DFT results

intermetallic PdRh₄Pt₃Ag₄ (Cm) was studied in DFT (PBEsol), where its longitudinal sound speed in the polycrystalline material equals 4.687 km s⁻¹, its transverse elastic wave velocity in the polycrystal equals 2.326 km s⁻¹ and its Debye temperature Θ_D from the average sound velocity equals 315.8 K.